Formula  Case  Theory  Shortest W-Br distance (center to ligand) [Å]  Longest W-Br distance (center to ligand) [Å]  Smallest Br-W-Br angle [degrees]  Largest Br-W-Br angle [degrees]
gaseous WBr5⁻  triplet, anion of: tungsten pentabromide  ωB97X-D3(BJ)  2.420  2.526  90  180